Q: What does r2SCAN ΔSCF on r2SCAN+rVV10 geometries give for an F atom (in F4Mo; bonded to Mo; one of 2 alike) of reacted MoF6 (split into F4Mo (on Ta) and 2 × F (on Ta)) on bare θ-TaN(0001), ending in Ta (coverage 1.12 × 10¹⁴ cm⁻²) (remark: not checked against measurements; the surface is metastable, as it has a lower form; other products may be lower)?
A: The core-level F 1s binding-energy shift (relative to F bonded to Mo in gaseous MoF6, after adding the adsorbate-free surface's work function) is -4.04 eV, the initial-state part of the F 1s shift (relative to F bonded to Mo in gaseous MoF6, after adding the adsorbate-free surface's work function) is -1.47 eV and the final-state (screening) part of the F 1s shift (relative to F bonded to Mo in gaseous MoF6, after adding the adsorbate-free surface's work function) is -2.57 eV.